Computed values

- orthorhombic Hf3VO8 in Pmm2, no. 25: WC (remark: doubtful: it includes the strain energy of another functional's geometry) E_form -3.29 eV per atom